Calculated properties

Al2PtIr [P4/mmm, no. 123] | r²SCAN | density: 13.2 g/cm³
WSc3O7 [C2221, no. 20] | r²SCAN+U | density: 5.69 g/cm³
ZnPdBaAs2 [I-4m2, no. 119] | r²SCAN | density: 6.85 g/cm³
NiGdSb2 [P4/nmm, no. 129] | r²SCAN | density: 8.45 g/cm³
Fe6CN [R-3] | r²SCAN | density: 7.34 g/cm³
sodium hydride [Pm-3m, no. 221] | r²SCAN (remark: elastically unstable) | density: 1.58 g/cm³ [lab value: NaH (Fm-3m): density = 1.36 g/cm³ (298 K)]
rhombohedral double perovskite TaBiBa2O6 | r²SCAN | density: 8.01 g/cm³
La4SiSb [C2/c, no. 15] | r²SCAN | density: 6.20 g/cm³